DFT results

formula	space group	theory	remark	net magnetic moment [μB per atom]
Th2Mn6CoNiP24	R-3	r2SCAN	-	0.09
Fe2Ga	Immm	r2SCAN	-	1.69
Ga3CuP2S2	Pm	r2SCAN	-	0.00
Ir3TlSb2Te6	C2/m	r2SCAN	-	0.00
CuLiGe2Te3	Cm	HSEsol	-	0.00
Re3Cu2O9	P6/mmm	r2SCAN	-	0.00
ScNb2MoC3H	R3m	PBEsol	-	0.00
TiNdSbO6	P312	r2SCANh	4f moments left out	0.00
ordered In1.5Ga0.5O3	Ia-3	HSE06	-	0.00
Nb2Ti2Cu3O12	Pn-3	r2SCAN+U	-	0.00
SnInPd2	Fm-3m	r2SCAN	-	0.00
Pt13Co16	I-43m	r2SCAN	-	1.29